Simulation summary

We ran DFT (PBEsol) on Ti$_{6}$Y$_{2}$N (P$\bar{3}$m1, trigonal) (external pressure of 3 GPa) and found that its volume is 17.6 Å³/atom. We ran OFR2 on V$_{4}$Fe$_{5}$Ge (P4/mmm, tetragonal) and found that its density of states within about 0.2 eV of the Fermi level is 0.908 states/eV per atom, its spin polarisation near the Fermi level is 72.19 % and its largest spin moment on one atom is 1.279 μB. We ran hybrid DFT (HSE06) on Zn2MoO4 (C2/c) (+1.2% uniaxial strain along [010]) and found that its computed smallest direct gap is 1.149 eV. When Cs$_{2}$ReF$_{6}$ (cesium hexafluororhenate(IV)) (P$\bar{3}$m1, trigonal) (biaxially strained by -0.75% in the (0001) plane) is calculated with CHGNet 0.3.0 (machine-learned potential), the energy relative to the unstrained cell is 0.212 meV/atom and the mean in-plane stress, positive in tension is -0.229 GPa. We ran DFT (r2SCAN) on Au$_{5}$In$_{2}$Sn (I4/mmm, tetragonal) and found that its density is 13.77 g/cm³, its mean distance to the nearest neighbour is 2.856 Å, its lattice constant a is 7.504 Å, its lattice constant c is 5.713 Å and its mean distance from the Au site to its 10 nearest neighbours is 2.982 Å. When VAu$_{7}$ (I4/mmm, tetragonal) (keeping the VPd$_{7}$ lattice) is calculated with OFR2, the net moment is 0.28 μB/atom. When Ni$_{8}$Cd (I4/mmm, tetragonal) is calculated with DFT-LDA, the density of states within about 0.2 eV of the Fermi level is 1.841 states/eV per atom, the spin polarisation near the Fermi level is -72.04 % and the largest spin moment on one atom is 0.488 μB. When Zr$_{6}$RuRh (I4/mmm, tetragonal) is calculated with DFT (PBEsol), the lowest optical phonon at the zone centre (negative if imaginary) is 101.6 cm⁻¹.